Crystal & Space group & Case & Method & Remark & Result \\
\hline
NbPt2 & Immm & +1.6% biaxial strain in the (001) plane & WC & - & calculated VBM–CBM gap 0.00 eV \\
RuLaBa$_2$O$_6$ & R$\bar{3}$, #148 & under uniaxial strain of +2% in the [11$\bar{2}$0] direction, other dimensions fixed & HSE & not the ground state & net spin moment 0.30 μB per atom \\
Bi$_2$Be$_2$LiNa & P$\bar{3}$m1, #164 & - & HLE17 & - & calculated VBM–CBM gap 0.64 eV \\
Pb$_2$Sn$_3$Si$_3$ & P3m1, #156 & - & optPBE-vdW & without LO-TO splitting & highest optical phonon frequency at Γ 299 cm-1 \\